First-principles data

Cu2Al2SbPCl2 in C2, +1.6% biaxial strain in the (100) plane by HSE06 → calculated bandgap 2.17 eV
ZnGa2S4 in I-42m by PBEsol (remark: without LO-TO splitting) → highest phonon wavenumber at q = 0 (without LO–TO splitting) 361 cm^-1
BaAlSiH in #156, +0.5% biaxial strain in the (0001) plane by PET-MAD-S 1.6 (machine-learned potential) → V/N 21.3 A^3/atom
SiGe in #51, +3% biaxial strain in the (010) plane by PBEsol → a-axis length 4.044 Å, b-axis lattice constant 3.883 Å, c 5.720 Å, density ρ 3.724 g/cm³, average distance from each atom to its closest neighbor 2.427 Å, shortest Si–X distance (X in the first shell) 2.425 Å
Cd$_2$I$_3$Cl in #166 by PBEsol+D3(BJ) → calculated bandgap 1.82 eV
CoGa2O4 in Fd-3m by PBE → a-axis length 8.448 Å, density ρ 5.781 g/cm³, average distance from each atom to its closest neighbor 2.000 Å, shortest Co–X distance (X in the first shell) 1.991 Å, longest Co–neighbour distance in the first coordination sphere 1.991 Å; vs experiment: a = 8.321 Å (spinel, quenched from 1273 K, X-ray diffraction)
2H beta-GaSe by RPBE+D3 → energy relative to the P63mc phase 0.00 meV/atom
InGaAl2O6 (indium gallium aluminum oxide) in Cm, monoclinic, +0.5% strain applied along the [100] axis by PBE → ΔE vs. the undeformed cell 0.065 meV/atom, uniaxial stress (tension positive) 0.512 GPa
RuFeS4 in P2/m by HSE06 → calculated lowest direct band-gap energy E$_{dir}$ 2.311 eV
indium vanadium telluride (InVTe$_4$) in #187, spins alternating (10-10) planes by LDA → near-Fermi-level density of states (DOS, window half-width ≈ 0.4 eV) 0.771 states/eV per atom, maximum site-projected spin moment 1.095 μ_B
erlichmanite (OsS$_2$) by PET-MAD-S 1.6 (machine-learned potential) → incompressibility 177 GPa
lanthanum yttrium nickel oxide (LaYNi$_2$O$_6$) in #123 by SevenNet-0 (machine-learned potential) (remark: without LO-TO splitting) → highest phonon wavenumber at q = 0 (without LO–TO splitting) 553 cm^-1
In$_4$GaP$_3$Sb$_2$ in #160, -3% biaxial strain in the (11-20) plane by PBEsol → ΔE vs. the undeformed cell 16.36 meV/atom, mean in-plane stress (negative in compression) -3.176 GPa
tantalum sulfide (TaS$_2$), free-standing 2D crystal by rev-vdW-DF2 → electron work function 6.14 eV
Sn2SiGe3 in P3m1 by vdW-DF → calculated bandgap 0.00 eV
Al$_4$AsP$_3$ in #215 by PBEsol → formation energy from the elements -0.54 eV atom⁻¹